Q: What does r2SCAN molecular dynamics give for the recoil ejection of MgCl from the surface of Cl-modified MgO(100) (O → 2 Cl, 0.7 per nm²), initially bare (kick along the outward normal to the group MgCl as a whole with ligands that it shared with its neighbours, which has 4 Mg-O and 3 Cl-Mg bonds to the surface and whose Mg lies 2.45 Å below the highest atom, 1.41 nm² cell at 0 K, one trajectory after a recoil of 15.18 eV)?
A: The force pulling the MgCl fragment back toward the surface at 7.74 fs is 2.81 eV/Å, the force pulling the MgCl fragment back toward the surface at 15.67 fs is 4.03 eV/Å, the force pulling the MgCl fragment back toward the surface at 23.95 fs is 4.29 eV/Å, the force pulling the MgCl fragment back toward the surface at 32.64 fs is 4.03 eV/Å, the force pulling the MgCl fragment back toward the surface at 43.32 fs is 3.62 eV/Å and the force pulling the MgCl fragment back toward the surface at 54.63 fs is 3.22 eV/Å.